Calculated properties

Formula	Symmetry	System	Functional	Result
La4PTe3	R-3m	-	DFT-LDA	computed band gap 0.0 eV
AgCdGaTe2Se	Cc	+1.5% biaxial strain in the (100) plane	HSE06 hybrid DFT	lattice parameter a 7.662 Å; unit cell dimension b 13.29 Å; lattice parameter c 7.815 Å; ρ 5.597 g cm⁻³; average nearest-neighbor distance 2.593 Å; shortest bond length from Cd to its first coordination sphere 2.704 Å